Computed values

With Boltzmann transport at a constant relaxation time (r2SCAN's bands fitted to HSE06's, with spin-orbit coupling), we obtain for MgCd2S3 [Cmc21] a peak σS² along the most favorable axis relative to σS² along the least favorable axis at equal n-type doping (600 K) of 1.1, a thermoelectric power factor (PF) anisotropy ratio, best/worst axis, with hole doping optimised for the best axis (T = 600 K) of 1.3 and a p-type Fermi surface complexity factor N_v*K* (10²¹ cm⁻³, 600 K) of 2.2. With Boltzmann transport at a constant relaxation time (r2SCAN's bands fitted to HSE06's, with spin-orbit coupling), we obtain for cinnabar-type HgSe [P3221] a peak σS² along the most favorable axis relative to σS² along the least favorable axis at equal n-type doping (600 K) of 1.4, a thermoelectric power factor (PF) anisotropy ratio, best/worst axis, with hole doping optimised for the best axis (T = 600 K) of 1.7 and a p-type Fermi surface complexity factor N_v*K* (10²¹ cm⁻³, 600 K) of 2.1. Calculations on CdS [P6222] with Boltzmann transport at a constant relaxation time (r2SCAN's bands fitted to HSE06's, with spin-orbit coupling) yield a peak σS² along the most favorable axis relative to σS² along the least favorable axis at equal n-type doping (600 K) of 1.0, a thermoelectric power factor (PF) anisotropy ratio, best/worst axis, with hole doping optimised for the best axis (T = 600 K) of 5.2 and a p-type Fermi surface complexity factor N_v*K* (10²¹ cm⁻³, 600 K) of 1.3.